Calculated properties

formula & case & theory & remark & result \\
\hline
amorphous Ga-Zn oxide (Ga:Zn = 1:5) & Zn atom (bonded to 4 O at 2.00 to 2.18 Å), defect-free, quenched sample 7 & HSE06 on r2SCAN geometries & such values missed their lab check; a learned potential made the glass & ⁶⁷Zn quadrupole coupling constant (C_Q) 27.6 MHz \\
amorphous In-Ga-Zn-O (In:Ga:Zn = 2:1:3) & Zn atom (bonded to 4 O; 3.82 Å from the defect) at interstitial H (charge -1; as H on metal; nearest metals Zn at 1.7 Å, Zn at 1.7 Å, Zn at 2.6 Å, Zn at 2.7 Å and Zn at 3.0 Å) & HSE06 on r2SCAN geometries & such values missed their lab check; a learned potential made the glass; usually not the lowest form at this charge; includes a lasting rearrangement of the glass & ⁶⁷Zn quadrupole coupling constant (C_Q) -17.2 MHz \\
amorphous indium zinc oxide with an atomic In:Zn ratio of 2:1 & Zn atom (bonded to 4 O; 2.73 Å from the defect) at interstitial H (charge -1; as a hydroxyl; nearest metals In at 2.4 Å, In at 2.6 Å, Zn at 2.7 Å, Zn at 2.7 Å and In at 2.8 Å) & HSE06 on r2SCAN geometries & such values missed their lab check; a learned potential made the glass; it may ionize in a larger cell; metals trap two of the electrons, and in HSE06 such forms are almost never as stable as charge +1 & ⁶⁷Zn quadrupole coupling constant (C_Q) 20.9 MHz \\
amorphous indium zinc oxide with an atomic In:Zn ratio of 1:2 & Zn atom (bonded to 5 O; to 4 O without the defect; 3.73 Å from the defect) at interstitial H (charge -1; as a hydroxyl; nearest metals Zn at 2.4 Å, Zn at 2.4 Å, Zn at 2.4 Å, Zn at 2.4 Å and In at 2.5 Å) & LAK on r2SCAN geometries & such values missed their lab check; a learned potential made the glass; it may ionize in a larger cell; metals trap two of the electrons, and in HSE06 such forms are almost never as stable as charge +1 & ⁶⁷Zn quadrupole coupling constant (C_Q) -21.8 MHz \\
amorphous In-Ga-Zn-O (In:Ga:Zn = 1:1:4) & Zn atom (neighbours O at 1.96, 2.04, 2.04 and 2.50 Å; H at 1.68 Å; nearest metal Zn at 2.94 Å; 1.68 Å from the defect) at an O vacancy holding two H (charge 0; as two H on metals; the missing O was bonded to 2 In and 2 Zn; nearest metals In at 2.0 Å, Zn at 2.1 Å, Zn at 2.2 Å, In at 2.9 Å and Ga at 3.1 Å) & HSE06 on r2SCAN geometries & such values missed their lab check; a learned potential made the glass & ⁶⁷Zn quadrupole coupling constant (C_Q) -14.9 MHz; η (EFG) 0.30 \\
amorphous indium zinc oxide with an atomic In:Zn ratio of 1:5 & Zn atom (bonded to 4 O; 3.94 Å from the defect) at an O vacancy holding one H (charge +1; as H on metal; the missing O was bonded to 4 Zn; nearest metals Zn at 1.9 Å, Zn at 2.0 Å, Zn at 2.2 Å, Zn at 2.3 Å and Zn at 2.7 Å) & HSE06 on r2SCAN geometries & such values missed their lab check; a learned potential made the glass & ⁶⁷Zn quadrupole coupling constant (C_Q) 20.8 MHz \\
amorphous gallium zinc oxide with an atomic Ga:Zn ratio of 1:1 & Zn atom (bonded to 4 O; to 3 O without the defect; 3.58 Å from the defect) at an O vacancy holding one H (charge -1; as H on metal; the missing O was bonded to 2 Ga and 1 Zn; nearest metals Ga at 1.2 Å, Ga at 1.7 Å, Zn at 2.7 Å, Ga at 3.5 Å and Zn at 3.6 Å) & LAK on r2SCAN geometries & such values missed their lab check; a learned potential made the glass; metals trap two of the electrons & ⁶⁷Zn quadrupole coupling constant (C_Q) -26.9 MHz \\
amorphous In-Zn oxide (In:Zn = 1:1) & Zn atom (bonded to 4 O; 3.92 Å from the defect) at interstitial H (charge -1; as a hydroxyl; nearest metals In at 2.5 Å, In at 2.7 Å, In at 2.8 Å, In at 2.8 Å and In at 3.1 Å) & LAK on r2SCAN geometries & such values missed their lab check; a learned potential made the glass; it may ionize in a larger cell; metals trap two of the electrons, and in HSE06 such forms are almost never as stable as charge +1 & ⁶⁷Zn quadrupole coupling constant (C_Q) 12.0 MHz \\
amorphous gallium zinc oxide with an atomic Ga:Zn ratio of 1:2 & Zn atom (bonded to 4 O; 3.55 Å from the defect) at an O vacancy holding two H (charge +2; as one H on metal and a hydroxyl; the missing O was bonded to 1 Ga and 3 Zn; nearest metals Zn at 1.7 Å, Zn at 2.0 Å, Zn at 2.9 Å, Ga at 3.0 Å and Zn at 3.1 Å) & r2SCAN meta-GGA & such values missed their lab check; a learned potential made the glass; includes a lasting rearrangement of the glass & ⁶⁷Zn quadrupole coupling constant (C_Q) -42.3 MHz; η (EFG) 0.78 \\
amorphous In-Ga-Zn-O (In:Ga:Zn = 10:1:1) & Zn atom (neighbours O at 2.09, 2.11, 2.13, 2.17 and 2.40 Å; H at 1.78 Å; nearest metal Zn at 2.78 Å; 1.78 Å from the defect) at interstitial H (charge -1; as H on metal; nearest metals Zn at 1.8 Å, In at 1.9 Å, In at 2.9 Å, In at 3.3 Å and In at 3.4 Å) & LAK on r2SCAN geometries & such values missed their lab check; a learned potential made the glass; the structure isn't a minimum in HSE06; usually not the lowest form at this charge; the sign means little, as η is near 1 & ⁶⁷Zn quadrupole coupling constant (C_Q) 9.3 MHz; η (EFG) 0.89 \\
amorphous Ga-Zn oxide (Ga:Zn = 5:1) & Zn atom (bonded to 4 O; 3.91 Å from the defect) at interstitial H (charge -1; as a hydroxyl; nearest metals Ga at 2.4 Å, Ga at 2.5 Å, Ga at 2.6 Å, Ga at 2.6 Å and Ga at 2.9 Å) & LAK on r2SCAN geometries & such values missed their lab check; a learned potential made the glass; metals trap two of the electrons; includes a lasting rearrangement of the glass & ⁶⁷Zn quadrupole coupling constant (C_Q) 21.4 MHz \\
amorphous In-Ga-Zn-O (In:Ga:Zn = 5:1:6) & Zn atom (bonded to 4 O; 2.80 Å from the defect) at interstitial H (charge +1; as a hydroxyl; nearest metals Zn at 2.5 Å, Zn at 2.5 Å, Zn at 2.5 Å, Zn at 2.6 Å and Zn at 2.8 Å) & HSE06 on r2SCAN geometries & such values missed their lab check; a learned potential made the glass; includes a lasting rearrangement of the glass & ⁶⁷Zn quadrupole coupling constant (C_Q) 24.7 MHz \\
amorphous In-Ga-Zn oxide (In:Ga:Zn = 1:1:2) & Zn atom (bonded to 4 O; 3.52 Å from the defect) at an O vacancy (charge 0; the missing O was bonded to 1 In, 1 Ga and 2 Zn; nearest metals Zn at 1.8 Å, In at 1.9 Å, Zn at 1.9 Å, Ga at 2.5 Å and Zn at 3.4 Å) & LAK on r2SCAN geometries & such values missed their lab check; a learned potential made the glass; the sign means little, as η is near 1 & ⁶⁷Zn quadrupole coupling constant (C_Q) -12.5 MHz \\
amorphous InGaZnO4 & Zn atom (bonded to 4 O and 1 H; to 4 O without the defect; 1.90 Å from the defect) at an O vacancy with one H 2.7 Å away (charge -1; as H on metal; the missing O was bonded to 1 In and 3 Zn; the metals nearest to the vacant site are In at 1.4 Å, Zn at 2.2 Å, Zn at 2.4 Å, Zn at 3.0 Å and In at 3.2 Å) & LAK on r2SCAN geometries & such values missed their lab check; a learned potential made the glass; metals trap two of the electrons, and in HSE06 such forms are almost never as stable as charge +1; includes a lasting rearrangement of the glass & ⁶⁷Zn quadrupole coupling constant (C_Q) -12.1 MHz \\
amorphous In-Ga-Zn-O (In:Ga:Zn = 3:2:1) & Zn atom (bonded to 4 O; to 5 O without the defect; 2.47 Å from the defect) at an O vacancy (charge +2; the missing O was bonded to 1 Ga and 3 Zn; nearest metals Zn at 2.4 Å, Zn at 2.5 Å, Zn at 2.6 Å, Ga at 2.7 Å and In at 3.1 Å) & LAK on r2SCAN geometries & such values missed their lab check; a learned potential made the glass & ⁶⁷Zn quadrupole coupling constant (C_Q) 28.4 MHz \\
amorphous In-Ga-Zn-O (In:Ga:Zn = 2:3:1) & Zn atom (bonded to 5 O at 1.86 to 2.22 Å), defect-free, quenched sample 7 & HSE06 on r2SCAN geometries & such values missed their lab check; a learned potential made the glass & ⁶⁷Zn quadrupole coupling constant (C_Q) -32.8 MHz \\
amorphous In-Ga-Zn-O (In:Ga:Zn = 3:1:2) & Zn atom (bonded to 4 O; 3.72 Å from the defect) at interstitial H (charge +1; as a hydroxyl; nearest metals Zn at 2.5 Å, In at 2.5 Å, In at 2.8 Å, In at 2.9 Å and Ga at 2.9 Å) & LAK on r2SCAN geometries & such values missed their lab check; a learned potential made the glass & ⁶⁷Zn quadrupole coupling constant (C_Q) 29.5 MHz \\
amorphous In-Ga-Zn oxide (In:Ga:Zn = 4:2:3) & Zn atom (bonded to 4 O; 3.61 Å from the defect) at an O vacancy (charge +2; the missing O was bonded to 2 In, 1 Ga and 1 Zn; nearest metals In at 2.1 Å, Zn at 2.3 Å, Ga at 2.5 Å, In at 2.7 Å and In at 3.4 Å) & LAK on r2SCAN geometries & such values missed their lab check; a learned potential made the glass & ⁶⁷Zn quadrupole coupling constant (C_Q) 28.8 MHz \\
amorphous In-Ga-Zn-O (In:Ga:Zn = 1:3:6) & Zn atom (bonded to 4 O; 2.45 Å from the defect) at an O vacancy holding two H (charge +2; as one H on metal and a hydroxyl; the missing O was bonded to 4 Zn; nearest metals Zn at 1.8 Å, Zn at 2.1 Å, Zn at 2.7 Å, Zn at 2.9 Å and Ga at 3.5 Å) & r2SCAN meta-GGA & such values missed their lab check; a learned potential made the glass & ⁶⁷Zn quadrupole coupling constant (C_Q) 28.7 MHz; η (EFG) 0.62 \\
amorphous In-Ga-Zn-O (In:Ga:Zn = 2:1:2) & Zn atom (bonded to 4 O; 2.45 Å from the defect) at an O vacancy (charge +2; the missing O was bonded to 1 In and 3 Zn; nearest metals Zn at 1.9 Å, Zn at 2.4 Å, Zn at 2.4 Å, In at 2.6 Å and Zn at 3.1 Å) & LAK on r2SCAN geometries & such values missed their lab check; a learned potential made the glass & ⁶⁷Zn quadrupole coupling constant (C_Q) -20.1 MHz \\
amorphous gallium zinc oxide with an atomic Ga:Zn ratio of 2:1 & Zn atom (bonded to 4 O; 3.70 Å from the defect) at an O vacancy (charge +2; the missing O was bonded to 2 Ga and 1 Zn; nearest metals Ga at 2.0 Å, Ga at 2.4 Å, Zn at 2.9 Å, Ga at 3.0 Å and Zn at 3.7 Å) & LAK on r2SCAN geometries & such values missed their lab check; a learned potential made the glass; includes a lasting rearrangement of the glass & ⁶⁷Zn quadrupole coupling constant (C_Q) 23.8 MHz \\
amorphous indium zinc oxide with an atomic In:Zn ratio of 1:3 & Zn atom (bonded to 4 O; 3.55 Å from the defect) at an O vacancy holding two H (charge +2; as one H on metal and a hydroxyl; the missing O was bonded to 3 In and 1 Zn; nearest metals Zn at 1.7 Å, In at 2.0 Å, In at 2.6 Å, In at 3.0 Å and In at 3.6 Å) & LAK on r2SCAN geometries & such values missed their lab check; a learned potential made the glass; the sign means little, as η is near 1 & ⁶⁷Zn quadrupole coupling constant (C_Q) 21.6 MHz \\
amorphous indium zinc oxide with an atomic In:Zn ratio of 5:1 & Zn atom (bonded to 4 O; 2.71 Å from the defect) at an O vacancy (charge 0; the missing O was bonded to 2 In and 1 Zn; nearest metals Zn at 1.7 Å, In at 2.1 Å, In at 2.5 Å, Zn at 2.7 Å and In at 3.0 Å) & r2SCAN meta-GGA & such values missed their lab check; a learned potential made the glass; it may ionize in a larger cell; the sign means little, as η is near 1 & ⁶⁷Zn quadrupole coupling constant (C_Q) -19.5 MHz; η (EFG) 0.99 \\